First-principles data

optB86b-vdW run on MoSeTe in P63mc, isolated sheet, 1 layer (remark: doubtful) finished: electron affinity = 4.29 eV
DFT (PBEsol) run on Cu3AuO2 in R-3m (remark: doubtful: the gap is so narrow that the bands may be crossed or inverted) finished: theoretical band gap = 0.05 eV
DFT (PBEsol) run on InPd2Sb in Pmn21, (100) face, 7.9 Å film finished: surface energy = 1.12 J/m2
B3LYP+D4 run on Al3Ga4As7 in R3m finished: theoretical widest gap near the Fermi level = 1.938 eV, theoretical gap between filled and empty levels = 1.938 eV
DFT (PBEsol) run on SnC in P63mc, neutral C vacancy (site 1 of 2), 32-atom cell finished: largest spin moment on one atom = 0.002 μB
DFT (PBE) run on fcc palladium finished: lattice constant a = 3.940 Å, density = 11.55 g/cm³, mean distance to the nearest neighbour = 2.786 Å, mean distance from Pd to its 12 nearest neighbours = 2.786 Å [lab value: a = 3.89 Å (cubic), density = 11.9 g/cm³ (288 to 293 K)]
PET-MAD-S 1.6 (machine-learned potential) run on Sn2Ag3Au3 in P-6m2, neutral vacant Au site, 24-atom cell, from the pure elements finished: formation energy = 0.10 eV
WC run on Ge4H, isolated sheet finished: ionization potential = 4.25 eV
SevenNet-l3i5+D3(BJ) (machine-learned potential) run on LaCuOSe in P4/nmm, (100) surface, 4.0 Å film finished: surface energy = 0.87 J/m2
PBE+D3(BJ) run on epsilon-indium monoselenide, isolated sheet, 2 layers finished: ionization potential = 5.64 eV
revPBE run on KBBF (Be2KBO3F2) in R32, neutral vacant Be site, 36-atom cell, from the pure elements (remark: doubtful: it includes the strain energy of another functional's geometry) finished: formation energy = 9.70 eV
DFT (PBEsol) run on indium(I) iodide (InI), (010) slab, about 12 Å thick, with K for the outermost In finished: mean distance to the nearest neighbour = 3.340 Å, height between the outermost atoms = 10.09 Å, distance from a replaced site to the nearest atom of the rest of the film = 3.327 Å